Simulation summary

| formula | system | functional | remark | intrinsic-atomic-orbital (IAO) charge of C (ground state) [e] |
|---|---|---|---|---|
| SiO$_{2}$ on (11-20) 4H-SiC | C atom (bonded to 4 Si at 1.86 to 1.88 Å; 3.1 Å from the defect's centre; 5.3 Å into the 4H-SiC from the interface) at a C vacancy (charge 0; 3.8 Å into the 4H-SiC from the interface) in a stack | HSE06 | one small model of the interface | -1.06 |
| Al$_{2}$O$_{3}$ on (0001) 4H-SiC | C atom (bonded to 1 H at 1.09 Å and 3 Si at 1.86 to 1.88 Å; 0.9 Å into the 4H-SiC from the interface at the C face (000-1) of 4H-SiC) in a stack | HSE06 | one small model of the interface | -0.98 |